Simulation summary

freestanding Hf0.5Zr0.5O2 membrane with (111) faces and 4 cation layers, derived from the polar oIII polymorph (Pca2_1), P along c, Hf and Zr ordered on alternate planes, 1×2 in-plane supercell, transfer of 1 O²⁻ per 91 Å² from the negative side to the positive side; r2SCAN+rVV10 (remark: not checked against measurements); change from the bulk in the spacing between cation layers 1 and 2 (counted from the polarization's positive face): 1.5 %; change from the bulk in the spacing between cation layers 2 and 3 (counted from the polarization's positive face): -0.2 %; change from the bulk in the spacing between cation layers 3 and 4 (counted from the polarization's positive face): -0.1 %
a free-standing (111) film of 5 cation layers cut from rhombohedral (R3) HfO2, indexed on a 5.1 × 5.1 × 5.1 Å cell, bare, faces named by its polarization as cut; r2SCAN+rVV10 (remark: this method missed its lab check; the film left that phase as it relaxed, and what it became depends on the search); change from the bulk in the spacing between cation layers 1 and 2 (counted from the polarization's positive face): -1.4 %; change from the bulk in the spacing between cation layers 2 and 3 (counted from the polarization's positive face): -0.9 %; change from the bulk in the spacing between cation layers 3 and 4 (counted from the polarization's positive face): -0.9 %; change from the bulk in the spacing between cation layers 4 and 5 (counted from the polarization's positive face): -1.3 %
freestanding ZrO2 membrane with (111) faces and 5 cation layers, derived from the polar oIII polymorph (Pca2_1), polar axis ∥ c, double-sided H2O adsorption at 4 per 46 Å² per face; r2SCAN+rVV10 (remark: not checked against measurements); change from the bulk in the spacing between cation layers 1 and 2 (counted from the polarization's positive face): 1.0 %; change from the bulk in the spacing between cation layers 2 and 3 (counted from the polarization's positive face): 0.7 %; change from the bulk in the spacing between cation layers 3 and 4 (counted from the polarization's positive face): 0.7 %; change from the bulk in the spacing between cation layers 4 and 5 (counted from the polarization's positive face): 0.2 %